First-principles data

HSE06 run on cubic BAs [F-43m], interstitial Mg, charge +2 (remark: from a small supercell, whose images affect the defect strongly) finished: Mg–B distance to the 4 nearest B neighbors = 2.16 Å, Mg–B stretching force constant for the 4 nearest B neighbors = 6.7 eV/Å², Mg–As distance to the 6 nearest As neighbors = 2.50 Å, Mg–As stretching force constant for the 6 nearest As neighbors = 5.8 eV/Å²
PBEsol run on c-BP, Mg_{i}, net charge +2 e (remark: from a small supercell, whose images affect the defect strongly) finished: Mg–B distance to the 4 nearest B neighbors = 2.08 Å, Mg–B stretching force constant for the 4 nearest B neighbors = 8.8 eV/Å², Mg–P distance to the 6 nearest P neighbors = 2.38 Å, Mg–P stretching force constant for the 6 nearest P neighbors = 7.0 eV/Å²
r2SCAN run on BN [F-43m, #216], Mg_{i}, net charge +2 e finished: Mg–B distance to the 4 nearest B neighbors = 1.82 Å, Mg–B stretching force constant for the 4 nearest B neighbors = 22.6 eV/Å², Mg–N distance to the 6 nearest N neighbors = 1.89 Å, Mg–N stretching force constant for the 6 nearest N neighbors = 12.7 eV/Å²